Simulation summary

orthorhombic copper mercury sulfide Cu₂HgS₂ (space group No. 38) by DFT (r2SCAN) => calculated band gap 0.9 eV
Bi2Mn3O9 (space group P2/m) by r2SCAN+U => calculated band gap 1.1 eV
monoclinic Ba1 In2 S6 Si1 (space group No. 9) by r2SCAN+rVV10 => calculated band gap 2.7 eV
trigonal magnesium titanium nitride MgTiN₂ (space group No. 156) by DFT (PBE) => calculated band gap 1.5 eV